First-principles data

With r²SCAN+rVV10, we obtain for the etch step Cl(g) → Cl (on the site's own Si), with the surface's Si-Si (the named bond) parted (the first reaction of Cl• near the Si-Si back bond of (*Si)2SiCl2; once the site has reacted with 1 HCl) on Si(111), with one H on each top Si atom (1.15 nm² cell) (remark: the path was followed in a higher electronic state) a length of the newly formed Si-Cl bond in the product of 2.07 Å.